We ran GGA-PBEsol on Au$_3$Ni$_3$Sn$_2$ (space group P$\bar{6}$m2) and found that its formation energy from the elements is -0.02 eV per atom.